r2SCAN run on rhombohedral Mg3Cu7Zn2 (R-3m) finished: spectral width of the indefinite-permittivity range = 0.00 eV, mean imaginary part of the interband dielectric function from 800 to 2500 nm = 33
r2SCAN run on La3In (P63/mmc) finished: spectral width of the indefinite-permittivity range = 0.00 eV, mean imaginary part of the interband dielectric function from 800 to 2500 nm = 42
r2SCAN run on orthorhombic Y2AuZn5 (Cmcm) finished: spectral width of the indefinite-permittivity range = 0.00 eV, mean imaginary part of the interband dielectric function from 800 to 2500 nm = 56
r2SCAN run on rhombohedral ScZrB24 (R-3m) finished: spectral width of the indefinite-permittivity range = 0.00 eV, mean imaginary part of the interband dielectric function from 800 to 2500 nm = 12
r2SCAN run on SrRh2Al2 (P4/nmm) finished: spectral width of the indefinite-permittivity range = 0.00 eV, mean imaginary part of the interband dielectric function from 800 to 2500 nm = 41
r2SCAN run on trigonal Mg3AgAu2 (P-3m1) finished: spectral width of the indefinite-permittivity range = 0.00 eV, mean imaginary part of the interband dielectric function from 800 to 2500 nm = 27
r2SCAN+rVV10 run on orthorhombic SrCaCuSb2 (Cmc21) finished: spectral width of the indefinite-permittivity range = 0.00 eV, mean imaginary part of the interband dielectric function from 800 to 2500 nm = 10
r2SCAN run on monoclinic Mg8PtZn2 (C2/m) finished: spectral width of the indefinite-permittivity range = 0.00 eV, mean imaginary part of the interband dielectric function from 800 to 2500 nm = 46
r2SCAN run on orthorhombic VCuZn (Cmme) finished: spectral width of the indefinite-permittivity range = 0.00 eV, mean imaginary part of the interband dielectric function from 800 to 2500 nm = 46
r2SCAN run on tetragonal Ni4PtZn5 (P4/mmm) finished: spectral width of the indefinite-permittivity range = 0.00 eV, mean imaginary part of the interband dielectric function from 800 to 2500 nm = 23
r2SCAN run on tetragonal La8Al (I4/mmm) finished: spectral width of the indefinite-permittivity range = 0.00 eV, mean imaginary part of the interband dielectric function from 800 to 2500 nm = 62
r2SCAN run on Ca2PdPt3Si4 (P-4m2) finished: spectral width of the indefinite-permittivity range = 0.07 eV, mean imaginary part of the interband dielectric function from 800 to 2500 nm = 45